With r²SCAN, we obtain for Ni2Ir4W3Mo3 (space group Imm2) an avg. distance from W to its 12 NNs of 2.728 Å.